Computed values

1. pristine MgO(100), etch step Br2(g) → Br (on 1 Mg) + Br (on 1 O) (Br2 breaking its Br-Br bond), in-plane cell area of 1.41 nm²: RPBE//r2SCAN+rVV10 (remark: not checked against measurements) activation energy Ea with respect to the adsorbed reactant state 1.28 eV, transition-state energy relative to the separated reactants 0.88 eV, overall activation energy (maximum energy increase from any state to any subsequent state) 1.28 eV
2. bare Ge(100), with buckled dimers (p(2×2)), etch step CF4(g) → CF3 (on 1 Ge) + F (on 1 Ge) (CF4 breaking its C-F bond), 1.28 nm² cell: HSE06-D3(BJ)//r2SCAN+rVV10 (remark: not checked against measurements) energy barrier from the adsorbed state 2.06 eV, transition-state energy relative to the separated reactants 1.90 eV, reverse reaction barrier 3.13 eV, overall energy barrier (largest energy rise from any state to any later state) 2.06 eV